DFT results

- rhombohedral Nb2Zr2TiN5 (#166): GGA-PBEsol E_f -1.65 eV atom⁻¹
- monoclinic In2Ga2NAs3 (#6): GGA-PBEsol E_f -0.07 eV atom⁻¹